According to Stillinger-Weber (force field), ordered Cd0.25Zn0.625Hg0.125S0.25Te0.75 in #38 has a polycrystalline transverse sound velocity of 2.000 km s⁻¹ and a Debye temperature derived from elastic moduli of 219.7 K. At the DFT-r2SCAN level, TaAgPt3 in Cm shows a polycrystalline transverse sound velocity of 2.160 km s⁻¹ and a Debye temperature derived from elastic moduli of 287.0 K. According to MACE-MPA-0 (machine-learned potential), Cd3SnTe4 in #221 has a polycrystalline transverse sound velocity of 1.727 km s⁻¹ and a Debye temperature derived from elastic moduli of 185.3 K. At the MACE-MPA-0 (machine-learned potential) level, NiRu7 in #187 shows a polycrystalline transverse sound velocity of 3.846 km s⁻¹ and a Debye temperature derived from elastic moduli of 535.0 K. At the SevenNet-0 (machine-learned potential) level, V12AsP3 in Fm-3 shows a polycrystalline transverse sound velocity of 2.817 km s⁻¹ and a Debye temperature derived from elastic moduli of 404.1 K. According to DFT-r2SCAN, ordered LaPtSi0.5Ge1.5 in #38 has a polycrystalline transverse sound velocity of 2.343 km s⁻¹ and a Debye temperature derived from elastic moduli of 283.2 K. At the DFT-PBEsol level, Al2InGaN4 in I-4 shows a polycrystalline transverse sound velocity of 4.293 km s⁻¹ and a Debye temperature derived from elastic moduli of 625.2 K. At the DFT-PBEsol level, ordered BeSn0.5Si0.5Sb0.5As1.5 in #1 shows a polycrystalline transverse sound velocity of 3.008 km s⁻¹, a Debye temperature derived from elastic moduli of 355.9 K and a directionally averaged hole effective mass (harmonic mean) of 0.153 m₀. At the DFT-PBEsol level, CoCu6 in #166 shows a polycrystalline transverse sound velocity of 2.684 km s⁻¹ and a Debye temperature derived from elastic moduli of 400.9 K. According to PET-OMAD-S (machine-learned potential), ordered Ag3Si0.5Ge0.5Te4 in #6 has a polycrystalline transverse sound velocity of 1.252 km s⁻¹ and a Debye temperature derived from elastic moduli of 136.1 K. At the DFT-PBEsol level, In3Ga2P2As3 in Cm shows a polycrystalline transverse sound velocity of 2.576 km s⁻¹ and a Debye temperature derived from elastic moduli of 293.1 K. At the DFT-PBEsol level, Mn4GaC2As in #187 shows a polycrystalline transverse sound velocity of 3.607 km s⁻¹ and a Debye temperature derived from elastic moduli of 543.7 K.